Calculated properties

| crystal | system | method | remark | minimum removal energy over the sites sampled, any ligands coming from the surface [eV] |
|---|---|---|---|---|
| O-adsorbed Ir(111) (θ = 5.2 O/nm², initially adsorbate-free surface) | removal of one surface atom as Ir(g), 0.76 nm² cell | RPBE//r2SCAN+rVV10 | not checked against measurements; an upper bound | 7.18 |
| initially bare Ge(100), with buckled dimers (p(2×2)), after adsorbing 6.3 S per nm² | removal of one surface atom as GeS(g), 1.28 nm² cell | rev-vdW-DF2//r2SCAN+rVV10 | not checked against measurements; a rebuilt layer, which a real surface needn't reach; an upper bound | 1.90 |
| H-adsorbed Co(0001) (θ = 28.5 H/nm², initially adsorbate-free surface) | removal of one surface atom as Co(g), 0.63 nm² cell | RPBE//r2SCAN+rVV10 | not checked against measurements; a lower structure may exist; an upper bound; its electronic state is in doubt | 4.75 |
| 4H polytype SiC(11-20), adsorbed I coverage 7.5 nm⁻² on the initially clean surface | removal of one surface atom as SiI(g), 1.07 nm² cell | HSE06//r2SCAN+rVV10 | not checked against measurements; an upper bound | 7.19 |